r2SCAN meta-GGA predicts that an O atom (bonded to 1 In, 1 Ga and 2 Zn; to 2 In, 1 Ga and 1 Zn without the defect; 2.57 Å from the defect) at interstitial H (charge -1; as H on metal; nearest metals Ga at 1.8 Å, In at 1.9 Å, Ga at 2.6 Å, In at 2.8 Å and Zn at 3.5 Å) in a-InGaZnO4 (cooling rate 3 K/ps) (remark: not checked against measurements; a learned potential made the glass; usually not the lowest form at this charge; includes a lasting rearrangement of the glass; without the cell's charged background, about 0.2 eV higher per unit of positive charge; with the core hole its sign may differ) has an O 1s BE shift (initial state only) vs. mean O BE of the defect-free film of -0.10 eV and an initial-state O 1s core-level shift (CLS) from the same atom's binding energy in the pristine structure of -0.26 eV. r2SCAN meta-GGA gives an O atom (bonded to 1 In and 2 Zn; 1.67 Å from the defect) at interstitial H (charge +1; as a hydroxyl; nearest metals Zn at 2.5 Å, Ga at 2.5 Å, Zn at 2.5 Å, In at 2.7 Å and In at 2.7 Å) in amorphous phase of In-Ga-Zn-O with 2:1:2 cation stoichiometry (remark: not checked against measurements; a learned potential made the glass; includes a lasting rearrangement of the glass; without the cell's charged background, about 0.2 eV higher per unit of positive charge; with the core hole its sign may differ) an O 1s BE shift (initial state only) vs. mean O BE of the defect-free film of -0.68 eV and an initial-state O 1s core-level shift (CLS) from the same atom's binding energy in the pristine structure of 0.09 eV.